{"formula": "triclinic Cd₃Ru₂O₉", "sg": "P1̄", "xc": "hybrid DFT (HSE06)", "computed band gap [eV]": 1.6}
{"formula": "wurtzite-stannite copper cadmium tin sulphide(110) surface", "xc": "r2SCAN+rVV10", "surface energy [J/m²]": 0.5}
{"formula": "zinc-blende aluminium nitride", "xc": "r2SCAN, without spin-orbit coupling, over all directions", "mean electron effective mass [electron masses]": 0.38}
{"formula": "rhombohedral CdZnTeSe", "sg": "R3m", "xc": "HSE06 with spin-orbit coupling", "computed band gap [eV]": 1.4}
{"formula": "wurtzstannite copper cadmium germanium sulfide", "case": "temperature: 300", "xc": "r2SCAN+rVV10", "lattice thermal conductivity in its best direction at 300 K by the Boltzmann equation in r2SCAN [W/(m K)]": 4.96, "mean lattice thermal conductivity with one isotope of each element at 300 K by the Boltzmann equation in r2SCAN [W/(m K)]": 4.49, "share of the heat-carrying phonons' scattering that is by four-phonon collisions at 300 K by the Boltzmann equation in r2SCAN [%]": 16.7, "free path beyond which half of the heat is carried at 300 K by the Boltzmann equation in r2SCAN [nm]": 145.7, "lattice thermal conductivity along a at 300 K by the Boltzmann equation in r2SCAN [W/(m K)]": 4.96, "lattice thermal conductivity along b at 300 K by the Boltzmann equation in r2SCAN [W/(m K)]": 3.69}
{"formula": "monoclinic AgZnGaSe₃(100) surface", "sg": "Cm", "xc": "r2SCAN+rVV10", "remark": "may be polar", "surface energy [J/m²]": 0.6}
{"formula": "orthorhombic Er₂(SO₄)₃", "sg": "Pbcn", "xc": "hybrid DFT (HSE06)", "remark": "4f levels left out", "computed least direct gap [eV]": 7.79, "computed band gap with spin-orbit coupling [eV]": 7.78}
{"formula": "tetragonal ZrNbTc", "sg": "I4mm", "xc": "DFT (r2SCAN)", "phonon-limited resistivity at 300 K along the best direction in r2SCAN, with any correction for spin-orbit coupling [μΩ cm]": 9.52}
{"formula": "monoclinic La₃BiO₆", "sg": "C2/m", "xc": "DFT (r2SCAN)", "volume [Å³ per atom]": 16}
{"formula": "trigonal barium borophosphate", "sg": "P3₂21", "xc": "hybrid DFT (HSE06)", "computed least direct gap [eV]": 7.53}
{"formula": "orthorhombic Mn₃Al₂B₂", "sg": "Cmmm", "xc": "r2SCAN, from the optical spectrum", "plasma energy of the free electrons [eV]": 3.27}
{"formula": "monoclinic Li₂Co(CO₃)₂", "sg": "P2₁/c", "xc": "r2SCAN+U", "net magnetic moment [μB per atom]": 0.0}
{"formula": "monoclinic HfNF", "sg": "P2₁/c", "xc": "DFT (r2SCAN)", "lattice thermal conductivity along a at 300 K by the Boltzmann equation in r2SCAN [W/(m K)]": 3.56, "lattice thermal conductivity along b at 300 K by the Boltzmann equation in r2SCAN [W/(m K)]": 6.52, "lattice thermal conductivity along c at 300 K by the Boltzmann equation in r2SCAN [W/(m K)]": 8.09, "free path beyond which half of the heat is carried at 300 K by the Boltzmann equation in r2SCAN [nm]": 7.8, "mean lattice thermal conductivity with one isotope of each element at 300 K by the Boltzmann equation in r2SCAN [W/(m K)]": 6.10, "share of the heat-carrying phonons' scattering that is by four-phonon collisions at 300 K by the Boltzmann equation in r2SCAN [%]": 9.1}
{"formula": "monoclinic BiMoAsO₆", "sg": "C2", "xc": "hybrid DFT (HSE06)", "volume [Å³ per atom]": 16}
{"formula": "γ-indium(II) selenide", "xc": "G0W0@r2SCAN (with r2SCAN's spin-orbit coupling added)", "computed least direct gap by G0W0 with spin-orbit coupling [eV]": 1.42, "computed excess of the least direct gap over the band gap by G0W0 with spin-orbit coupling [eV]": 0.00}
{"formula": "orthorhombic dicesium sulfide", "sg": "Pnma", "xc": "r2SCAN+U+rVV10", "net magnetic moment [μB per atom]": 0.0}